A V_Zn^0 center (site 1 of 2) in AgZn2InSe4 (space group P1) (32-atom cell, from the pure elements) was studied in DFT (PBE), where its formation enthalpy equals 2.28 eV.
TaMoS4 (space group P-6m2) was studied in r2SCAN+rVV10, where its DOS near EF (about ±0.4 eV) equals 0.319 states/eV per atom.